{"compound": "Cs2CuAuCl2Br4", "space_group": "I4/mmm, #139", "method": "PBE0", "calculated smallest direct gap [eV]": 1.923}
{"compound": "C18H14O2Se2", "space_group": "P-1, #2", "system": "P = 4 GPa", "method": "BEEF-vdW", "calculated smallest direct gap [eV]": 0.912}
{"compound": "CsCdAs3O6", "space_group": "R3, #146", "method": "GW (G₀W₀@PBE)", "calculated smallest direct gap [eV]": 4.367}
{"compound": "Cu2ZnGeSTe3", "space_group": "Cm, #8", "system": "biaxial ε∥ = -2.4%, (001) plane", "method": "HSE06", "remark": "doubtful", "calculated smallest direct gap [eV]": 0.672}
{"compound": "HfZrSi2C4", "space_group": "P3m1, #156", "system": "biaxial ε∥ = +1.5%, (0001) plane", "method": "r2SCAN", "calculated smallest direct gap [eV]": 1.274}
{"compound": "SrAu2GeS2Se2", "space_group": "P21212", "method": "rSCAN", "calculated smallest direct gap [eV]": 1.507}
{"compound": "C12H8O2S", "space_group": "C2/c, #15", "method": "r2SCAN+D3(BJ)", "calculated smallest direct gap [eV]": 3.055}
{"compound": "CdAuF5", "space_group": "P-1", "method": "r2SCAN", "calculated smallest direct gap [eV]": 2.740}
{"compound": "PdO2F2", "space_group": "P-1, #2", "system": "P = 1 GPa", "method": "DD-RSH-CAM", "calculated smallest direct gap [eV]": 3.256}
{"compound": "C8H14O4", "space_group": "P1, #1", "system": "P = 2 GPa", "method": "SOGGA11", "calculated smallest direct gap [eV]": 5.163}
{"compound": "MgScAlHfO6", "space_group": "R3", "method": "DD-r2SCANH", "calculated smallest direct gap [eV]": 7.600}
{"compound": "SbGaO2Se", "space_group": "P4mm, #99", "system": "biaxial ε∥ = +1.5%, (001) plane", "method": "rMGGAC", "remark": "doubtful: the run may have ended in a false, metastable or unconverged electronic or spin state", "calculated smallest direct gap [eV]": 2.332}
{"compound": "InGa2AlSb4", "space_group": "I-4, #82", "method": "N12-SX", "calculated smallest direct gap [eV]": 1.023, "hole mass (harmonic mean over directions) [m_e]": 0.115}
{"compound": "NaSc2NbO6", "space_group": "R3, #146", "method": "TASK", "calculated smallest direct gap [eV]": 4.873}
{"compound": "Pb2OF2", "space_group": "P42/nmc, #137", "method": "LDA", "calculated smallest direct gap [eV]": 2.923}
{"compound": "C4H5I3O3", "space_group": "P-1, #2", "system": "P = 6 GPa", "method": "N12-SX", "calculated smallest direct gap [eV]": 2.581}